Simulation summary

1. orthorhombic Zn₃Pt₄Ti in Pmma: DFT-r2SCAN interband part of Im ε(ω) at a photon energy of 3 eV 18, interband part of Im ε(ω) at a photon energy of 5 eV 8.2